First-principles data

intermetallic WAl (space group Cmcm, orthorhombic) by DFT (LDA) → D(E) averaged from about 0.2 eV below to about 0.2 eV above EF 0.607 states/eV per atom, average Fermi velocity 4.009 10⁵ m/s
intermetallic TiNbIn (space group I4mm, tetragonal) by rev-vdW-DF2 → D(E) averaged from about 0.2 eV below to about 0.2 eV above EF 1.207 states/eV per atom, average Fermi velocity 2.349 10⁵ m/s
intermetallic MoPd₄ (space group R-3m, rhombohedral), under biaxial strain of +1.5% in the (0001) plane, other dimensions fixed by DFT-HSE06 → D(E) averaged from about 0.2 eV below to about 0.2 eV above EF 0.835 states/eV per atom, strain-induced change in total energy 9.805 meV per atom, average of the two in-plane principal stresses (tension taken as positive) 6.559 GPa
intermetallic ZrPtPdMg (space group F-43m, cubic) by DFT-PBEsol → D(E) averaged from about 0.2 eV below to about 0.2 eV above EF 0.621 states/eV per atom, average Fermi velocity 5.398 10⁵ m/s, VRH shear modulus G 38.92 GPa, Young's modulus (Voigt–Reuss–Hill average) 107.5 GPa, C11 177.6 GPa, C12 136.9 GPa
intermetallic Pd₃In (space group Pm-3m, cubic) by rev-vdW-DF2 → D(E) averaged from about 0.2 eV below to about 0.2 eV above EF 0.853 states/eV per atom
Ta2Mo3 (space group I4/mmm) by DFT (LDA) → D(E) averaged from about 0.2 eV below to about 0.2 eV above EF 0.545 states/eV per atom
hafnium zirconium carbide Hf₂ZrC₂ (space group R-3m, rhombohedral) by DFT-HSE06 → D(E) averaged from about 0.2 eV below to about 0.2 eV above EF 0.408 states/eV per atom
CdGeBi₂ (space group I-42d, tetragonal) by MS-PBEl → D(E) averaged from about 0.2 eV below to about 0.2 eV above EF 0.131 states/eV per atom